{"compound": "NiNa₄TeO₆", "space_group": "P1̄, triclinic", "system": "neutral Na-site vacancy (site 5 of 5), supercell of 48 atoms", "method": "r2SCAN+rVV10", "remark": "doubtful", "calculated widest band gap in the vicinity of the Fermi level [eV]": 0.989}
{"compound": "NbLuSr₂O₆", "space_group": "P2₁/c, monoclinic", "system": "neutral Sr-site vacancy, supercell of 40 atoms", "method": "WC", "calculated widest band gap in the vicinity of the Fermi level [eV]": 3.175, "calculated HOMO-LUMO energy gap ΔEHL [eV]": 0.000}
{"compound": "Sn₃Hf₂S₁₀", "space_group": "P3̄m1, trigonal", "system": "neutral S-site vacancy (site 5 of 5), supercell of 45 atoms", "method": "DD-PBE0+SOC", "calculated widest band gap in the vicinity of the Fermi level [eV]": 1.460, "calculated HOMO-LUMO energy gap ΔEHL [eV]": 1.460}
{"compound": "CdMgSSe", "space_group": "Cm, monoclinic", "method": "DD-r2SCANH", "calculated widest band gap in the vicinity of the Fermi level [eV]": 3.344, "calculated HOMO-LUMO energy gap ΔEHL [eV]": 3.344}